## B2 ScCu in Pm-3m
PET-OMAD-S (machine-learned potential) results
polycrystalline shear modulus in the Voigt-Reuss-Hill approximation: 40.73 GPa
Young's modulus E in the Hill approximation: 106.2 GPa
C11: 126.0 GPa
C12: 72.51 GPa
C44: 53.98 GPa
maximum zone-centre vibrational frequency of the computational cell: 228.9 cm⁻¹

## TaReS3Te in P3m1
r2SCAN+D3(BJ) results
remark: doubtful
polycrystalline shear modulus in the Voigt-Reuss-Hill approximation: 21.40 GPa
Young's modulus E in the Hill approximation: 56.15 GPa
C11: 140.2 GPa
C12: 92.19 GPa
C13: 7.28 GPa
C33: 52.09 GPa

## SrAuSn in P4/nmm
SevenNet-l3i5 (machine-learned potential) results
polycrystalline shear modulus in the Voigt-Reuss-Hill approximation: 11.21 GPa
Young's modulus E in the Hill approximation: 30.43 GPa
C11: 54.70 GPa
C12: 15.88 GPa
C13: 30.95 GPa
C33: 60.23 GPa

## CaNiAuSi2 in I-4m2
PET-OMat-S (machine-learned potential) results
polycrystalline shear modulus in the Voigt-Reuss-Hill approximation: 42.58 GPa
Young's modulus E in the Hill approximation: 112.2 GPa
C11: 161.4 GPa
C12: 49.15 GPa
C13: 82.01 GPa
C33: 185.6 GPa

## Fe2CoNi3 in P2/m
PET-OMat-S (machine-learned potential) results
polycrystalline shear modulus in the Voigt-Reuss-Hill approximation: 83.82 GPa
Young's modulus E in the Hill approximation: 217.4 GPa
Poisson's ratio (Hill): 0.297
aggregate compressional wave velocity VP: 5.788 km/s
polycrystalline shear wave velocity: 3.112 km/s
θD^el: 463.9 K

## In3GaSe3S in Cm
SevenNet-0+D3(BJ) (machine-learned potential) results
polycrystalline shear modulus in the Voigt-Reuss-Hill approximation: 12.46 GPa
Young's modulus E in the Hill approximation: 32.88 GPa
Poisson's ratio (Hill): 0.319

## BaCd2O3 in P-3m1
DFT (LDA) results
polycrystalline shear modulus in the Voigt-Reuss-Hill approximation: 45.00 GPa
Young's modulus E in the Hill approximation: 121.1 GPa
C11: 188.0 GPa
C12: 111.2 GPa
C13: 99.52 GPa

## Nb10SnPb in C2/m
PET-OMat-S (machine-learned potential) results
polycrystalline shear modulus in the Voigt-Reuss-Hill approximation: 55.58 GPa
Young's modulus E in the Hill approximation: 149.0 GPa
maximum zone-centre vibrational frequency of the computational cell: 234.7 cm⁻¹
formation energy referenced to the Cmmm phases of Nb5Sn and Nb5Pb: 1.029 meV atom⁻¹
Poisson's ratio (Hill): 0.340
aggregate compressional wave velocity VP: 5.008 km/s

## rock-salt YP in Fm-3m
DFT (r2SCAN) results
polycrystalline shear modulus in the Voigt-Reuss-Hill approximation: 64.42 GPa
Young's modulus E in the Hill approximation: 156.0 GPa
C11: 207.1 GPa
C12: 31.45 GPa
C44: 52.25 GPa
maximum zone-centre vibrational frequency of the computational cell: 286.5 cm⁻¹

## Sc2IrSn in P4/mmm
SevenNet-0 (machine-learned potential) results
polycrystalline shear modulus in the Voigt-Reuss-Hill approximation: 20.18 GPa
Young's modulus E in the Hill approximation: 56.38 GPa
C11: 144.8 GPa
C12: 59.99 GPa
C13: 72.99 GPa
C33: 119.8 GPa

## YSc2InN4 in Pmmm
PET-OMat-S (machine-learned potential) results
polycrystalline shear modulus in the Voigt-Reuss-Hill approximation: 107.4 GPa
Young's modulus E in the Hill approximation: 266.2 GPa
Poisson's ratio (Hill): 0.239
aggregate compressional wave velocity VP: 7.421 km/s
polycrystalline shear wave velocity: 4.344 km/s
θD^el: 613.9 K

## Pb3S2Se in P-3m1
PET-MAD-S 1.6 (machine-learned potential) results
polycrystalline shear modulus in the Voigt-Reuss-Hill approximation: 25.57 GPa
Young's modulus E in the Hill approximation: 66.13 GPa
C11: 86.37 GPa
C12: 30.92 GPa
C13: 43.10 GPa
C33: 72.70 GPa